Computed values

## CaMg(SO4)2 (P-3m1)
r2SCAN results
compression modulus: 82 GPa

## USc₆O₁₂ (R3̄)
r2SCAN results
compression modulus: 169 GPa